| crystal | space group | case | functional | remark | result |
|---|---|---|---|---|---|
| Pca2₁ HfO2 with 6.25% Y on cation sites and 3.12% H on anion sites | - | stress-free, Hf30Y2O62H2 SQS supercell, one configuration | r²SCAN+rVV10 | - | density 10.145 g/cm³; effective polar phonon frequency 316 cm-1 |
| Si(OEt)4 adsorbed on Si0.5Ge0.5(100), with OH on each dimer's Si and H on its Ge, on alternate sides of the row | - | molecular adsorption, coverage 0.82 nm⁻² | r²SCAN+rVV10 | one random arrangement of the alloy | deformation energy of the surface 0.11 eV; deformation energy of the adsorbate 0.16 eV; interaction energy of the deformed adsorbate and surface -1.28 eV; nonlocal dispersion term of the adsorption energy -0.51 eV |
| glassy Ga2O3 | - | O atom (bonded to 3 Ga; 2.55 Å from the defect) at an O vacancy holding one H (charge +1; as H on metal; the missing O was bonded to 3 Ga; nearest metals Ga at 1.9 Å, Ga at 2.2 Å, Ga at 2.6 Å, Ga at 2.7 Å and Ga at 2.9 Å) | r²SCAN | not checked against measurements; a learned potential made the glass; without the cell's charged background, about 0.2 eV higher per unit of positive charge; with the core hole its sign may differ | initial-state O 1s binding-energy shift (relative to its element's mean in the defect-free film) 0.71 eV; initial-state O 1s binding-energy shift (relative to the same atom without the defect) 0.12 eV |
| Ga-for-Si substitution near the interface of a-SiO2 capping a-InGaZnO4 (model 2) | - | 1.6 Å into the amorphous SiO2 from interface 1, at a site bonded to 4 O, Fermi level at the VBM of amorphous InGaZnO4, against α-Ga and Si | HSE | one site in one model; a hybrid's energy for a metal is a doubtful reference; not checked against measurements | formation energy (charge -1) 6.14 eV |
| the aqueous cleavage of the Si-O bond of SiF3-OSi(OH)3 (a cluster model of SiO2) by OH⁻ | - | 1 further explicit water, etchant at 1 mol/L, associative path | r²SCAN-D4/SMD//B3LYP-D4 | this method missed its lab check; the change with temperature is unreliable; with so few waters the barrier may be far off | log10 of the Eyring rate per bond in s⁻¹ (80 °C, 1 mol/L of etchant) 0.6 |
| clean MgO(100) | - | Sn atom (bonded to 4 N, and to O of the surface) of intact adsorbed Sn(NMe2)4, at a coverage of 0.71/nm² | r²SCAN ΔSCF on r²SCAN+rVV10 geometries | not checked against measurements | core-level Sn 3d5/2 binding-energy shift (relative to Sn bonded to 4 N in gaseous Sn(NMe2)4) -0.50 eV; initial-state part of the Sn 3d5/2 shift (relative to Sn bonded to 4 N in gaseous Sn(NMe2)4) 0.40 eV; final-state (screening) part of the Sn 3d5/2 shift (relative to Sn bonded to 4 N in gaseous Sn(NMe2)4) -0.90 eV |
| amorphous In-Ga-Zn oxide (In:Ga:Zn = 2:3:1) | - | In atom (bonded to 6 O at 2.09 to 2.48 Å), defect-free, quenched sample 7 | LAK on r²SCAN geometries | such values missed their lab check, which had only other elements; a learned potential made the glass | quadrupole coupling C_Q of ¹¹⁵In 120 MHz |
| hexagonal gallium(III) nitride | - | pair made of a Ga self-interstitial and a B dopant on a Ga site (Ga_{i}–B_{Ga}), charge 0, spin 1/2, about Cs symmetry, nucleus: Ga with 4 N at 1.97 to 2.01 Å, 2.5 Å from the atom with the most spin | HSE | the isotropic part lacks core polarization | principal ⁶⁹Ga hyperfine value (smallest in size) 22.4 MHz; principal ⁶⁹Ga hyperfine value (middle in size) 22.9 MHz; principal ⁶⁹Ga hyperfine value (largest in size) 36.5 MHz |
| reactant complex of the gas-phase protolysis Co(EtCp)2 + HCOOH → Co(EtCp)(HCOO) + EtCpH | - | doublet; EtCpH: 1-ethylcyclopentadiene | ωB97X-D3(BJ) | - | Co-C distance (bond that the reaction breaks) 2.08 Å; Co-C Mayer bond order (bond that the reaction breaks) 2.13; H-O distance (bond that the reaction breaks) 0.98 Å; H-O Mayer bond order (bond that the reaction breaks) 0.92; Co-O distance (bond that the reaction forms) 4.89 Å; Co-O Mayer bond order (bond that the reaction forms) 0.00 |
| zircon-type ZrSiO4 | - | pair made of a H interstitial and a H interstitial (H_{i}–H_{i}), charge -1, spin 1/2, about C1 symmetry, nucleus: Si with 4 O at 1.61 to 1.64 Å, 3.69 Å from the atom with the most spin | DD-PBE0 on HSE06 geometries | this charge is never the stable one | net spin on the atom (in its Voronoi cell) 0.004 electrons |
| excess K atom in non-crystalline WSi2 | - | relaxed from the largest voids, site-averaged | PBEsol on r²SCAN geometries | not checked against measurements; a learned potential made the glass | solution energy (against bulk K) 2.81 eV |
| Si-Sn bond oxidation in an aqueous medium with H2O2 as the oxidizing agent (SiGeSn represented by a SiH2(OH)-SnH3 cluster) | - | with 3 extra water molecules treated explicitly, 1 mol L⁻¹ etchant, oxidation via a multistep mechanism | r²SCAN-D4/SMD//B3LYP-D4 | this method missed its lab check | Gibbs energy barrier at 25 °C (largest rise from the reactants or any minimum reached first) 56.4 kJ/mol; log10 of the Eyring rate per bond in s⁻¹ (25 °C, 1 mol/L of etchant) 2.9 |
| Si(110), with one H on each top Si atom, then modified (added H: 4.8 per nm²) | - | recoil ejection of H from the surface, kick along the outward normal to the H atom, which has 1 H-Si bond to the surface and is outermost, 1.25 nm² cell at 0 K, one trajectory after a recoil of 4.049 eV | r²SCAN molecular dynamics | - | greatest force pulling the H back 3.06 eV/Å; rise of the H at the greatest force 0.62 Å; angle of its flight from the normal (as the H comes clear) 29 degrees; kinetic energy of its lateral motion (as the H comes clear) 0.06 eV; kinetic energy of the slab (as the H comes clear) 0.07 eV; largest displacement in the slab (as the H comes clear) 0.22 Å |
| aluminum nitride (AlN) | F-43m, cubic | substitutional Sc on the Al site at the (111) intrinsic stacking fault, defect charge of 0 | PBEsol on rescaled r²SCAN geometries (VASP) | not checked against measurements | segregation energy (on the site nearest the fault plane, negative if bound) -0.050 eV; segregation energy (on the lowest site near the fault, negative if bound) -0.083 eV |
| amorphous indium-gallium oxide (1:5 In:Ga) | - | Ga atom (bonded to 4 O; 3.39 Å from the defect) at an O vacancy (charge 0; the missing O was bonded to 2 In and 2 Ga; nearest metals Ga at 1.0 Å, Ga at 2.2 Å, In at 2.2 Å, In at 2.8 Å and Ga at 3.2 Å) | r²SCAN | such values missed their lab check; a learned potential made the glass | quadrupole coupling C_Q of ⁷¹Ga -8.4 MHz; field-gradient asymmetry η 0.84 |
| rutile stannic oxide | - | Mo dopant on a Sn site (Mo_{Sn}), charge-state-specific ground-state geometry | DD-r²SCAN | the supercell may bias an open shell's anisotropy; not checked against measurements | slope of the formation energy with tensile biaxial strain in the (001) plane (charge +1, Fermi level at the valence band top) 97 meV/%; slope of the formation energy with tensile strain under uniaxial stress along [100] (charge +1, Fermi level at the valence band top) 19 meV/% |